{"compound": "rock-salt MgO", "system": "point defect Co(Mg), charge +2, spin 1/2, about D3d symmetry, nucleus: Co with 6 O at 1.92 Å, part of the defect and with the most spin", "method": "r2SCAN on HSE06 geometries", "spin density integrated over the atom's Voronoi cell [electrons]": 0.958}
{"compound": "cubic Y2O3", "space_group": "Ia-3", "system": "Si on Y's site next to interstitial H, charge +1, spin 1/2, on the Y site with 6 O at a mean 2.28 Å, about C1 symmetry, nucleus: Si with 3 O at 1.66 to 1.67 Å, part of the defect and with the most spin", "method": "DD-PBE0 on HSE06 geometries", "remark": "this charge is never the stable one", "spin density integrated over the atom's Voronoi cell [electrons]": 0.376}
{"compound": "β-Ga₂O₃", "system": "Be(Ga)-Al(Ga) associate, charge +1, spin 1, on the Ga site with 4 O at a mean 1.84 Å and the Ga site with 6 O at a mean 2.00 Å, about C1 symmetry, nucleus: Ga with 4 O at 1.81 to 1.93 Å, 3.37 Å from the atom with the most spin", "method": "DD-PBE0 on HSE06 geometries", "spin density integrated over the atom's Voronoi cell [electrons]": -0.007}
{"compound": "low quartz (SiO₂)", "system": "Kᵢ-C(O) associate, charge 0, spin 1/2, about C1 symmetry, nucleus: Si with 3 O at 1.61 to 1.62 Å and 1 C at 1.82 Å, 1.82 Å from the atom with the most spin", "method": "HSE06", "spin density integrated over the atom's Voronoi cell [electrons]": 0.013, "s contribution to the site's PAW-sphere spin magnetisation [electrons]": -0.005, "PAW-sphere p spin population of the atom [electrons]": -0.005, "d-orbital spin population in the atom's PAW sphere [electrons]": 0.007}
{"compound": "sinoite (Si₂N₂O)", "system": "point defect Co(Si), charge 0, spin 5/2, about C1 symmetry, nucleus: Si with 1 O at 1.60 Å and 3 N at 1.72 to 1.73 Å, 3.21 Å from the atom with the most spin", "method": "r2SCAN on HSE06 geometries", "spin density integrated over the atom's Voronoi cell [electrons]": 0.014}
{"compound": "baddeleyite (ZrO₂)", "system": "point defect Co(Zr), charge 0, spin 5/2, about C1 symmetry, nucleus: Zr with 7 O at 2.05 to 2.26 Å, 3.8 Å from the atom with the most spin", "method": "r2SCAN on HSE06 geometries", "spin density integrated over the atom's Voronoi cell [electrons]": 0.011}
{"compound": "zinc-blende SiC", "system": "point defect Mn(Si), 3C polytype, charge +1, spin 1, about Td symmetry, nucleus: Si with 4 C at 1.88 to 1.89 Å, 5.35 Å from the atom with the most spin, mean of 12 alike", "method": "DD-PBE0 on HSE06 geometries", "remark": "may be spin-contaminated", "spin density integrated over the atom's Voronoi cell [electrons]": 0.000}
{"compound": "diamond cubic Si", "space_group": "Fd3̄m, no. 227", "system": "Coᵢ-Zn(Si) associate, charge 0, spin 1/2, about Cs symmetry, nucleus: Zn with 4 Si at 2.29 to 2.60 Å and 1 Co at 2.40 Å, part of the defect, 2.4 Å from the atom with the most spin", "method": "HSE06", "remark": "the ground state is unsure; may be spin-contaminated", "spin density integrated over the atom's Voronoi cell [electrons]": -0.056, "s contribution to the site's PAW-sphere spin magnetisation [electrons]": -0.001, "PAW-sphere p spin population of the atom [electrons]": -0.020, "d-orbital spin population in the atom's PAW sphere [electrons]": -0.011}